Crystal & Symmetry & Functional & Remark & Highest zone-center phonon [cm⁻¹] \\
\hline
trigonal BaCaZn2Ga2 & P-3m1, trigonal & HSE06 & without LO-TO splitting & 213 \\